- cubic AlCo<sub>4</sub>Ti [F-43m], neutral missing Al atom, supercell of 24 atoms: r2SCAN meta-GGA mean outward shift of the defect site's first shell of neighbours -0.028 Å, largest shift of a host atom 0.126 Å
- BiSbSe3 [R3m], neutral Bi-on-Sb antisite, under -0.5% of biaxial strain in the (0001) plane, 35-atom cell: revPBE+D3(BJ) calculated gap between filled and empty levels 0.030 eV
- Ga5Al3N3As5 [P3m1]: DFT-LDA formation energy -0.33 eV per atom
- CsCl [Pm-3m]: DFT-LDA mean electronic relative permittivity 3.155, long-wavelength refractive index (mean over directions) 1.776, birefringence (extraordinary less ordinary index) 0.000 [lab value: electronic permittivity 2.67, refractive index 1.64 (at 589.3 nm)]
- cubic Ni<sub>2</sub>O<sub>4</sub>Zn [Fd-3m]: DFT (PBE) volume 10.1 Å³ per atom
- titanium dioxide, (001)-cut slab, roughly 9 Å in thickness, outermost O sites occupied by S: DFT (PBE) mean distance to the nearest neighbour 1.927 Å, height between the outermost atoms 9.044 Å, distance from a replaced site to the nearest atom of the rest of the film 2.217 Å
- TiSnS4 [C2/m]: PBE+D3(BJ) lattice constant a 12.68 Å, lattice constant b 3.523 Å, lattice constant c 6.243 Å, density 3.990 g/cm³, mean distance to the nearest neighbour 2.467 Å, mean distance from Sn to its 6 nearest neighbours 2.561 Å
- monoclinic ordered Sn<sub>0.2</sub>Si<sub>0.8</sub>C [Cm], neutral missing Si atom (site 3 of 4), supercell of 30 atoms: DFT-LDA (remark: doubtful: the moment doesn't fit the electron count, so bands are partly filled on this k-mesh) net spin moment of the cell 0.671 μB, largest spin moment on one atom 0.236 μB
- orthorhombic ordered Ga<sub>0.4</sub>Al<sub>0.6</sub>As(100) surface [Imm2], 6.1 Å thick: PBE0@PBE calculated band gap 1.54 eV
- tetragonal GeHfN<sub>8</sub>Si<sub>4</sub> [I-4], neutral O interstitial, 28-atom supercell, elemental reference states: DFT (PBE) (remark: doubtful: it includes the strain energy of another functional's geometry) formation energy 0.43 eV
- monoclinic CdMnTe<sub>2</sub> [Cm], neutral missing Te atom (next to 1 Cd and 3 Mn), 32-atom supercell, elemental reference states: DFT-LDA (remark: doubtful: it includes the strain energy of another functional's geometry) formation energy 3.69 eV
- tetragonal KLi<sub>2</sub>PS<sub>4</sub>(100) surface [I-42m], 16.3 Å thick: DFT (PBE) surface energy 0.25 J/m²
- tetragonal Al<sub>3</sub>Sn(100) surface [I4/mmm], 10.6 Å thick: revPBE+SOC work function 4.05 eV
- trigonal CaLa<sub>3</sub>Sn<sub>2</sub> [P-3m1]: r2SCAN meta-GGA density of states within about 0.4 eV of the Fermi level 0.987 states/eV per atom
- NiCuZn2 [Pmmm], Fe substituting for Ni, under -2.4% of biaxial strain in the (010) plane ({001} on the underlying tetragonal axes), 1 in 8: DFT (PBE) substitution energy 0.76 eV
- cubic GaSe<sub>8</sub>Ta<sub>4</sub> [F-43m], neutral missing Se atom (3-fold site), 26-atom supercell, elemental reference states: PET-OMAD-S (machine-learned potential) formation energy 3.50 eV